compound; space group; system; method; remark; surface energy γ [J/m2]
Bi2NiPt(11-20); P-3m1; 8.5-Å-thick slab; r²SCAN+rVV10; -; 0.98
AgCuLaY(110); F-43m; 12.7-Å-thick slab; PET-OMAD-S (machine-learned potential); -; 0.81
SrO2; Immm; (001) surface, 9.7 Å film; r²SCAN+rVV10; -; 0.87
Ge2Mo(0001); P6_222; 13.5-Å-thick slab; DFT-PBEsol; -; 1.59
CsIO3(100); Pmn2_1; 13.1-Å-thick slab; DFT-HSE06; -; 0.18
Au5Sc(010); C2/m; 8.1-Å-thick slab; DFT-HSE06; doubtful: it includes the strain energy of another functional's geometry; 1.17
YbNi2B2C; I4/mmm; (100) surface, 6.9 Å film; DFT-r2SCAN; -; 2.25
CaPtSi(010); Pnma; 4.3-Å-thick slab; DFT-r2SCAN; -; 0.92